Calculated properties

| compound | symmetry | case | theory | result |
|---|---|---|---|---|
| wurtzite zinc(II) sulfide | - | temperature: 300, bands: hse06, carriers: holes, doping: 19 | AMSET (r²SCAN's bands fitted to HSE06's, with spin-orbit coupling) | Seebeck coefficient with 10¹⁹ holes per cm³ at 300 K by AMSET 339 μV/K |
| zinc-blende GaP | F-43m | temperature: 300, carriers: holes, doping: 19 | AMSET in r²SCAN with spin-orbit coupling | Seebeck coefficient with 10¹⁹ holes per cm³ at 300 K by AMSET 316 μV/K |
| Bi2Al4O9 (bismuth aluminum oxide) | Pbam | temperature: 300, bands: hse06, carriers: holes, doping: 19 | AMSET (r²SCAN's bands fitted to HSE06's, with spin-orbit coupling) | Seebeck coefficient with 10¹⁹ holes per cm³ at 300 K by AMSET 367 μV/K; peak power factor with holes at 300 K by AMSET 8.3 μW/(cm K²); peak figure of merit with holes at 300 K for an assumed lattice 0.19 |
| CuBe2GaS4 | I-4 | temperature: 300, bands: hse06, carriers: holes, doping: 19 | AMSET (r²SCAN's bands fitted to HSE06's, with spin-orbit coupling) | Seebeck coefficient with 10¹⁹ holes per cm³ at 300 K by AMSET 396 μV/K |
| PbFCl-type zirconium oxide sulfide | - | temperature: 300, carriers: holes, doping: 19 | AMSET in r²SCAN with spin-orbit coupling | Seebeck coefficient with 10¹⁹ holes per cm³ at 300 K by AMSET 226 μV/K |
| MgBe2N2 (magnesium beryllium nitride) | P-3m1 | temperature: 300, carriers: holes, doping: 19 | AMSET in r²SCAN with spin-orbit coupling | Seebeck coefficient with 10¹⁹ holes per cm³ at 300 K by AMSET 375 μV/K |
| BBe2CuS4 | Pmn21 | - | AMSET (r²SCAN's bands fitted to HSE06's, with spin-orbit coupling) | Seebeck coefficient with 10¹⁹ holes per cm³ at 300 K by AMSET 365 μV/K; rate at which polar phonons scatter holes in the pure crystal at 300 K 10.3 per ps |
| NaPS4Zn | I-4 | - | AMSET in r²SCAN with spin-orbit coupling | Seebeck coefficient with 10¹⁹ holes per cm³ at 300 K by AMSET 571 μV/K |
| HoSI | Pmmn | - | AMSET in r²SCAN with spin-orbit coupling | Seebeck coefficient with 10¹⁹ holes per cm³ at 300 K by AMSET 280 μV/K |